DFT results

one Mn adatom on Cl/Si(100)-(2×1) with Cl–Si–Si–Cl dimers / r2SCAN+rVV10 (remark: the adatom is metastable, as it's lower once it enters or rearranges the surface; may depend on the cell and k-mesh) / minimum adatom–Cl distance in the ground-state adsorption geometry 2.70 angstrom / elevation above the unadsorbed surface's outermost atom at the energetically lowest site -1.03 angstrom / QTAIM (Bader) charge at the minimum-energy site 1.07 e / unsigned Hirshfeld spin moment of the adatom in its ground-state adsorption site 4.88 Bohr magnetons
single Cu adatom on Cu(111) with 1/4 ML of adsorbed Cl / r2SCAN+rVV10 (remark: the added element's arrangement is assumed) / nearest-neighbor Cl distance at the saddle point of the minimum-barrier hop 2.22 angstrom / height above the topmost atom of the clean surface at the saddle point of the lowest-barrier hop 0.27 angstrom / QTAIM (Bader) charge at the saddle point of the lowest-barrier hop 0.64 e / absolute value of the Hirshfeld-projected spin moment on the adatom, easiest-hop TS 0.00 Bohr magnetons
single Rh adatom on Rh(111) with 1/4 ML of adsorbed Cl / PBEsol (remark: the added element's arrangement is assumed) / nearest-neighbor Cl distance at the saddle point of the minimum-barrier hop 2.28 angstrom / height above the topmost atom of the clean surface at the saddle point of the lowest-barrier hop 0.21 angstrom / QTAIM (Bader) charge at the saddle point of the lowest-barrier hop 0.34 e / absolute value of the Hirshfeld-projected spin moment on the adatom, easiest-hop TS 0.00 Bohr magnetons
single Ir adatom on Ir(111) with 1/4 ML of adsorbed Cl / PBEsol (remark: a lower site may have been missed; the added element's arrangement is assumed) / nearest-neighbor Cl distance at the saddle point of the minimum-barrier hop 2.33 angstrom / height above the topmost atom of the clean surface at the saddle point of the lowest-barrier hop 0.11 angstrom / QTAIM (Bader) charge at the saddle point of the lowest-barrier hop 0.37 e / absolute value of the Hirshfeld-projected spin moment on the adatom, easiest-hop TS 0.00 Bohr magnetons